{"compound": "nitrogen-on-oxygen substitutional defect in InGaZnO4 (amorphous, low density, 5.24 g/cm³)", "system": "at an O site with original Zn–O bonds of 2.02 and 2.04 Å and In–O bonds of 2.22 and 2.23 Å", "method": "HSE06 (relaxed in HSE06)", "remark": "a learned potential made the glass; not checked against measurements, and a related check on crystals missed; one site in one model", "(−1/0) level's depth below the conduction band minimum [eV]": 1.30, "(−1/0) level relative to the valence band maximum [eV]": 1.42}
{"compound": "Si0.5Ge0.5(100)-(2×1):H (one H bonded to each dimer atom)", "system": "band of the antisymmetric N-C stretch of CH3 bonded to N (mixed with the skeletal bend at Hf bonded to three N and Si; rock of CH3 bonded to N; 3 modes per cell) at the reacting site after the step Si-H* + Hf(NMe2)4 → Si-Hf(NMe2)3* + HNMe2, A_cell = 1.2 nm²", "method": "rev-vdW-DF2", "remark": "not checked against measurements; one random arrangement of the alloy; the product may have lower forms", "IR band intensity per simulation cell (electric field along the surface normal) [km/mol]": 15}
{"compound": "the gas-phase dissociative ionization e⁻ + Co(MeCp)(CO)2 → Co(CO)2 + MeCp⁺ + 2 e⁻", "method": "ωB97M-V//ωB97X-D3(BJ)", "remark": "not checked against measurements; a ground state's spin is unsure", "thermochemical threshold at 0 K [eV]": 11.31}
{"compound": "extra O atom at an interstitial site near the amorphous HfO2/amorphous In3GaZn2O8 interface", "system": "5.8 Å into the amorphous In3GaZn2O8 from interface 2, bonded to 1 O at charge +2, bonded to 1 Ga + 2 In + 1 Zn at charge -2", "method": "HSE06", "remark": "one site in one model; includes a wider rearrangement of the stack; the defect moves or rebonds away from this site; not converged with the cell's size; this method missed its lab check; includes rebonding", "configuration-coordinate difference ΔQ between the +2 and 0 charge states [amu^½ Å]": 25.5}